DFT results

Task: estimate the r2SCAN meta-GGA result for Co₃Al₂GeO₈ (space group Imm2) (-2.25% uniaxial strain along [100]) (remark: doubtful).
Answer: N(E) within ~0.4 eV of EF 0.282 states/eV per atom, spin polarization near the Fermi level -46.76 %, elastic strain energy 3.439 meV/atom and uniaxial tensile stress (negative in compression) -4.897 GPa

Task: estimate the DFT (PBEsol) result for TaW2N3 (space group P-6m2) (+1% uniaxial strain along [0001]).
Answer: mean transverse strain ε_trans -0.258 %

Q: What does DFT-LDA give for GaAl₂SbAs₂ (space group I-4m2) (at 6 GPa)?
A: The direction-averaged hole mass mh (harmonic mean) is 0.193 m_e.

Task: estimate the r2SCAN meta-GGA result for fcc Ir (space group Fm-3m).
Answer: compression modulus 378 GPa
Experiment gives it a bulk modulus of 357 GPa.